Calculated properties

crystal & space group & system & functional & remark & surface formation energy [J/m²] \\
\hline
tetragonal VMo2B2 & P4/mbm & (101) surface plane, d_slab = 9.6 Å & PET-OMAD-S (machine-learned potential) & - & 3.70 \\
monoclinic ruthenium(IV) oxide & C2/m & (110) surface plane, d_slab = 9.0 Å & LDA & doubtful: it includes the strain energy of another functional's geometry & 2.07 \\